DFT results

Formula & Symmetry & System & Method & Remark & Result \\
\hline
trigonal LaRuIn & P31m & - & r²SCAN & - & DOS near E$_{F}$ (about ±0.4 eV) 0.716 states/eV per atom \\
hexagonal Pt$_{2}$Te & P6$_{3}$/mmc & - & rVV10 & - & DOS near E$_{F}$ (about ±0.4 eV) 0.466 states/eV per atom \\
orthorhombic CaMgSn & Pnma & - & OFR2 & - & DOS near E$_{F}$ (about ±0.4 eV) 0.148 states/eV per atom \\
orthorhombic Zr$_{2}$CoNiGe$_{2}$ & Pmc2$_{1}$ & - & HSE06 & - & DOS near E$_{F}$ (about ±0.4 eV) 0.407 states/eV per atom \\
ZrTiFe2 & P4/mmm & neutral Zr vacancy, 32-atom cell & HISS & doubtful: the average over energy may be far from the value at the Fermi level itself, and can even change the other way & DOS near E$_{F}$ (about ±0.4 eV) 0.259 states/eV per atom \\
rhombohedral CaZrP$_{2}$ & R-3m & $\mathrm{Sc_{Zr}}$, 1 in 7 & PBEsol & - & DOS near E$_{F}$ (about ±0.4 eV) 0.218 states/eV per atom \\
orthorhombic TiMo$_{3}$S$_{6}$Se$_{2}$ & Pmm2 & neutral $\mathrm{Mo_{Ti}}$, 48-atom cell & r²SCAN & - & DOS near E$_{F}$ (about ±0.4 eV) 0.247 states/eV per atom \\
Mn2AlGaGe2 & Imma & - & SOGGA & - & DOS near E$_{F}$ (about ±0.4 eV) 0.540 states/eV per atom; spin polarization ratio near the Fermi energy -41.14 %; maximum spin magnetic moment on a single atom 1.708 Bohr magnetons; formation energy referenced to the P4/nmm phases of MnGaGe and MnAlGe 0.763 meV/atom \\
Ca6CuPdGa6Sn4 & P-62m & - & optB88-vdW & - & DOS near E$_{F}$ (about ±0.4 eV) 0.341 states/eV per atom \\
monoclinic Fe$_{5}$Co$_{3}$B$_{8}$ & Cm & $\mathrm{Mo_{Fe}}$ (site 2 of 4), 1 in 10 & PBEsol & - & DOS near E$_{F}$ (about ±0.4 eV) 0.756 states/eV per atom; spin polarization ratio near the Fermi energy -40.91 %; total spin magnetic moment of the cell 10.13 Bohr magnetons; maximum spin magnetic moment on a single atom 1.356 Bohr magnetons \\
C15 NbCo$_{2}$ & Fd-3m & $\mathrm{Cd_{Nb}}$, 1 in 8 & TM & - & DOS near E$_{F}$ (about ±0.4 eV) 1.392 states/eV per atom; spin polarization ratio near the Fermi energy -14.11 %; total spin magnetic moment of the cell 19.17 Bohr magnetons; maximum spin magnetic moment on a single atom 1.209 Bohr magnetons \\
monoclinic Hf$_{3}$Ta$_{4}$NbC$_{8}$ & Cm & $\mathrm{P_{C}}$ (site 2 of 8), 1 in 24 & r²SCAN & - & DOS near E$_{F}$ (about ±0.4 eV) 0.273 states/eV per atom \\
hexagonal Ba$_{5}$Bi$_{3}$ & P6$_{3}$/mcm & - & r²SCAN & - & DOS near E$_{F}$ (about ±0.4 eV) 0.390 states/eV per atom \\
mitrofanovite Pt3Te4 & R-3m & N substituting for Te (site 2 of 2), 1 in 16 & LDA & - & DOS near E$_{F}$ (about ±0.4 eV) 0.376 states/eV per atom \\
TaNb3Ni2Si4 & Cm & - & r²SCAN & - & DOS near E$_{F}$ (about ±0.4 eV) 0.303 states/eV per atom; G$_{VRH}$ 138.1 GPa; polycrystalline Young's modulus (Hill) 342.5 GPa; formation energy referenced to the Immm phases of Nb$_{2}$NiSi$_{2}$ and Ta$_{2}$NiSi$_{2}$ -1.031 meV/atom; Hill-averaged Poisson ratio 0.240; polycrystalline longitudinal sound velocity 7.048 km/s \\
orthorhombic Pd$_{7}$PtGe$_{4}$Si$_{4}$ & Fmm2 & middle pair & r²SCAN & - & DOS near E$_{F}$ (about ±0.4 eV) 0.247 states/eV per atom; pair interaction energy E$_{int}$ (negative values indicate attraction) 0.010 eV \\
monoclinic Ti$_{7}$Sn$_{4}$ & C2/m & - & r²SCAN & - & DOS near E$_{F}$ (about ±0.4 eV) 0.962 states/eV per atom \\
orthorhombic Nb$_{4}$NiCu$_{3}$ & Pmm2 & - & PBEsol & - & DOS near E$_{F}$ (about ±0.4 eV) 0.713 states/eV per atom \\
Ti8N4O & P-4m2 & P substituting for N (site 2 of 3), 1 in 8 & rMS-RPBEl & - & DOS near E$_{F}$ (about ±0.4 eV) 0.609 states/eV per atom \\
TiRhPtZn & I-4m2 & - & vdW-DF2 & - & DOS near E$_{F}$ (about ±0.4 eV) 0.394 states/eV per atom \\
orthorhombic Ag$_{3}$SeF$_{2}$ & Immm & neutral $\mathrm{V_{Se}}$, 30-atom cell & HSE06 & - & DOS near E$_{F}$ (about ±0.4 eV) 0.152 states/eV per atom \\
Hf3Te2 & I4/mmm & Pb substituting for Hf (13-fold site), 1 in 15 & HSE06+D3(BJ) & - & DOS near E$_{F}$ (about ±0.4 eV) 0.412 states/eV per atom \\
tetragonal Zr$_{2}$CuS$_{4}$ & I4$_{1}$/amd & $\mathrm{Au_{Cu}}$, 1 in 4 & GFN1-xTB (tight binding) & - & DOS near E$_{F}$ (about ±0.4 eV) 1.764 states/eV per atom \\
Au4In3Sb3 & P3m1 & Cd substituting for Au (site 3 of 4), 25% Cd & OFR2 & - & DOS near E$_{F}$ (about ±0.4 eV) 0.423 states/eV per atom \\